Computed values

Formula; Space group; System; Method; Remark; Formation energy [eV per atom]; observed
BaPdO₃; C2/m, #12; -; hybrid DFT (HSE06); doubtful: it includes the strain energy of another functional's geometry; -1.49; -
Al2B3As3Sb2; Imm2; -; rev-vdW-DF2; doubtful: it includes the strain energy of another functional's geometry; 0.19; -
Sr₈S₂TeSe₅; Immm, #71; -; DFT (r2SCAN); -; -2.34; -
In₃GaP₂Sb₂; Amm2, #38; -; hybrid DFT (HSE06); -; -0.22; -
Pb4STe2Se; I4/mmm; -; hybrid DFT (HSE06); -; -0.48; -
Ti3Rh2Pt2; C2/m; -; PET-OMat-S (machine-learned potential); -; -0.83; -
Cu₂Ga₄P₂Se₃S; C2, #5; -; DFT (PBEsol); -; -0.46; -
K₂Pd₂CoS₄; Fmmm, #69; -; DFT (LDA); doubtful: it includes the strain energy of another functional's geometry; -0.83; -
CuGeAsS; R3m; -; hybrid DFT (HSE06); doubtful: it includes the strain energy of another functional's geometry; -0.29; -
VSn2PtS8; Cm; sheet, 1 layer; r2SCAN+D3(BJ); -; -0.58; -
LiH₃Si₂O₆; Fdd2, #43; -; r2SCAN+D3(BJ); doubtful: it includes the strain energy of another functional's geometry; -2.22; -
U₂Ni₂Sn; P4/mbm, #127; -; MACE-MPA-0 (machine-learned potential); -; -0.17; -
B1 CrN; -; -; TM; not the ground state; -0.51; formation enthalpy = -123 kJ/mol (298 K)
Li₃Al₂GaO₆; C2/m, #12; -; DFT (PBEsol); -; -2.57; -
SrAs₂S₆; P3̄1m, #162; -; PET-OMAD-S (machine-learned potential); -; -0.34; -
Pb4Cd2S3Se3; C2/m; -; hybrid DFT (HSE06); doubtful: it includes the strain energy of another functional's geometry; -0.58; -
PtPd₂Te₆; R3̄, #148; -; r2SCAN+SOC; doubtful: it includes the strain energy of another functional's geometry; -0.35; -
Ti6Ga2O; Fm-3m; -; optB86b-vdW; doubtful: it includes the strain energy of another functional's geometry; -0.95; -
PtTa2Te2Se4; C2/m; -; hybrid DFT (HSE06); doubtful: it includes the strain energy of another functional's geometry; -0.70; -
Rb₂PdF₃Cl; Amm2, #38; -; hybrid DFT (HSE06); -; -2.12; -
LaAgZn2; Fm-3m; -; DFT (PBEsol); -; -0.25; -
N₂SI₂; P2₁/c, #14; -; rev-vdW-DF2; -; 0.41; -
Ti₅Zn₄Al; P4/mmm, #123; -; DFT (PBEsol); -; -0.26; -
Lu₂TiO₅; Cmcm, #63; -; DFT (r2SCAN); -; -3.64; -